DFT results

- reaction IrH(PF3)4(g) → 1/3 Ir2P(s) + 1/3 Ir(s) + 11/3 PF3(g) + HF(g): r²SCAN+rVV10//rev-vdW-DF2 (remark: this method missed its lab check, putting depositions too far uphill) electronic reaction energy 3.01 eV, reaction free energy with each gas at 1 bar (200 °C) 0.07 eV, reaction free energy with each gas at 1 bar (300 °C) -0.49 eV, reaction free energy with each gas at 1 bar (400 °C) -1.05 eV
- solid molybdenum formation via MoI4(g) + 4/3 NH3(g) → Mo(s) + 2/3 N2(g) + 4 HI(g): rev-vdW-DF2 (remark: this method missed its lab check, putting depositions too far uphill) electronic reaction energy 2.07 eV, reaction free energy with each gas at 1 bar (200 °C) 0.19 eV, reaction free energy with each gas at 1 bar (300 °C) -0.09 eV, reaction free energy with each gas at 1 bar (400 °C) -0.38 eV
- the reaction 2 Ir(EtCp)(cod)(g) + 9 Al(N(CH3)2)3(g) → Ir2Al9(s) + 27 CH3NCH2(g) + 15 C2H4(g) + 9/2 H2(g), cod: 1,5-cyclooctadiene: rev-vdW-DF2 (remark: this method missed its lab check, putting depositions too far uphill) electronic reaction energy 37.94 eV, reaction free energy with each gas at 1 bar (200 °C) 5.87 eV, reaction free energy with each gas at 1 bar (300 °C) 0.05 eV, reaction free energy with each gas at 1 bar (400 °C) -5.77 eV
- reaction Sc(Me-amd)Cp2(g) + 4 Al(CH3)3(g) → Al3Sc(s) + AlCp(g) + CpH(g) + CH3NCCH2(g) + 6 C2H4(g) + HCN(g) + 7 H2(g), Me-amd: N,N'-dimethylacetamidinate: RPBE//rev-vdW-DF2 (remark: this method missed its lab check, putting depositions too far uphill) electronic reaction energy 11.59 eV, reaction free energy with each gas at 1 bar (200 °C) 3.60 eV, reaction free energy with each gas at 1 bar (300 °C) 2.23 eV, reaction free energy with each gas at 1 bar (400 °C) 0.87 eV
- the reaction NbCp(CO)4(g) + 2 SiH3CH3(g) → NbSi2(s) + 5/3 CH3CCH(g) + 4 CO(g) + 7/6 H2(g) + 2 CH4(g): optB88-vdW//rev-vdW-DF2 (remark: this method missed its lab check, putting depositions too far uphill) electronic reaction energy 3.91 eV, reaction free energy with each gas at 1 bar (200 °C) -0.07 eV, reaction free energy with each gas at 1 bar (300 °C) -0.87 eV, reaction free energy with each gas at 1 bar (400 °C) -1.66 eV
- WF6(g) + 10 SiH3Cl(g) → WSi2(s) + 5 SiCl2(g) + 3 SiF2(g) + 15 H2(g): RPBE//rev-vdW-DF2 (remark: this method missed its lab check, putting depositions too far uphill) electronic reaction energy 5.31 eV, reaction free energy with each gas at 1 bar (200 °C) -2.74 eV, reaction free energy with each gas at 1 bar (300 °C) -4.24 eV, reaction free energy with each gas at 1 bar (400 °C) -5.74 eV
- the reaction 2 IrSi(s) + SiH2Cl2(g) → 1/2 Ir4Si5(s) + 1/2 SiCl4(g) + H2(g): optB88-vdW//rev-vdW-DF2 (remark: not checked against measurements) electronic reaction energy -0.29 eV, reaction free energy with each gas at 1 bar (200 °C) -0.42 eV, reaction free energy with each gas at 1 bar (300 °C) -0.44 eV, reaction free energy with each gas at 1 bar (400 °C) -0.46 eV
- reaction Pt(CH3)2(CO)2(g) + 1/2 Si2H6(g) → PtSi(s) + 2 CO(g) + 3/2 H2(g) + 2 CH3(g): optB88-vdW//rev-vdW-DF2 (remark: this method missed its lab check, putting depositions too far uphill) electronic reaction energy 2.60 eV, reaction free energy with each gas at 1 bar (200 °C) -0.22 eV, reaction free energy with each gas at 1 bar (300 °C) -0.73 eV, reaction free energy with each gas at 1 bar (400 °C) -1.23 eV
- reaction Rh(acac)3(g) + 24 O3(g) → Rh(s) + 15 CO2(g) + 21/2 H2(g) + 24 O2(g), acac: acetylacetonate: optB88-vdW//rev-vdW-DF2 (remark: this method missed its lab check, putting depositions too far uphill) electronic reaction energy -78.02 eV, reaction free energy with each gas at 1 bar (200 °C) -95.49 eV, reaction free energy with each gas at 1 bar (300 °C) -98.79 eV, reaction free energy with each gas at 1 bar (400 °C) -102.05 eV
- reaction Ir(acac)(CO)2(g) + N2H4(g) → Ir(s) + 1/2 C2H4(g) + 2 HCN(g) + 4 CO(g) + 7/2 H2(g), acac: acetylacetonate: rev-vdW-DF2 (remark: this method missed its lab check, putting depositions too far uphill) electronic reaction energy 6.97 eV, reaction free energy with each gas at 1 bar (200 °C) 0.33 eV, reaction free energy with each gas at 1 bar (300 °C) -0.80 eV, reaction free energy with each gas at 1 bar (400 °C) -1.94 eV
- reaction 19/3 AlI3(g) + 5 NiCl2(g) → Ni5Al3(s) + 10/3 AlCl3(g) + 19/2 I2(g): r²SCAN+rVV10//rev-vdW-DF2 (remark: this method missed its lab check, putting depositions too far uphill) electronic reaction energy -1.30 eV, reaction free energy with each gas at 1 bar (200 °C) -0.86 eV, reaction free energy with each gas at 1 bar (300 °C) -0.76 eV, reaction free energy with each gas at 1 bar (400 °C) -0.66 eV
- reaction of gaseous MoF6 with 7/2 SiH3Cl(g) to give solid MoSi2, 3/2 SiF4(g), 7/2 H2(g) and 7/2 HCl(g): RPBE//rev-vdW-DF2 (remark: this method missed its lab check, putting depositions too far uphill) electronic reaction energy -4.82 eV, reaction free energy with each gas at 1 bar (200 °C) -6.92 eV, reaction free energy with each gas at 1 bar (300 °C) -7.32 eV, reaction free energy with each gas at 1 bar (400 °C) -7.74 eV
- reaction Ru(dmpd)2(g) + 9 H2(g) → Ru(s) + 4 C2H4(g) + 6 CH4(g), dmpd: 2,4-dimethylpentadienyl: r²SCAN+rVV10//rev-vdW-DF2 (remark: this method missed its lab check, putting depositions too far uphill) electronic reaction energy -5.16 eV, reaction free energy with each gas at 1 bar (200 °C) -5.24 eV, reaction free energy with each gas at 1 bar (300 °C) -5.48 eV, reaction free energy with each gas at 1 bar (400 °C) -5.68 eV
- the reaction Co(Me-amd)2(g) + 2 SiH4(g) → CoSi2(s) + HMe-amd(g) + CH3NCNCH3(g) + 1/2 C2H4(g) + 4 H2(g), HMe-amd: N,N'-dimethylacetamidine, Me-amd: N,N'-dimethylacetamidinate: rev-vdW-DF2 (remark: this method missed its lab check, putting depositions too far uphill) electronic reaction energy -1.39 eV, reaction free energy with each gas at 1 bar (200 °C) -3.51 eV, reaction free energy with each gas at 1 bar (300 °C) -3.92 eV, reaction free energy with each gas at 1 bar (400 °C) -4.33 eV
- reaction 1/2 [CoCl2]2(g) + HCHO(g) → Co(s) + CO(g) + 2 HCl(g): optB88-vdW//rev-vdW-DF2 (remark: this method missed its lab check, putting depositions too far uphill) electronic reaction energy -0.17 eV, reaction free energy with each gas at 1 bar (200 °C) -1.12 eV, reaction free energy with each gas at 1 bar (300 °C) -1.29 eV, reaction free energy with each gas at 1 bar (400 °C) -1.45 eV
- reaction NiCp(NO)(g) + 2 SiH3Cl(g) → NiSi2(s) + 5/2 C2H2(g) + 2 H2(g) + NO(g) + 2 HCl(g): r²SCAN+rVV10//rev-vdW-DF2 (remark: this method missed its lab check, putting depositions too far uphill) electronic reaction energy 6.49 eV, reaction free energy with each gas at 1 bar (200 °C) 3.16 eV, reaction free energy with each gas at 1 bar (300 °C) 2.54 eV, reaction free energy with each gas at 1 bar (400 °C) 1.91 eV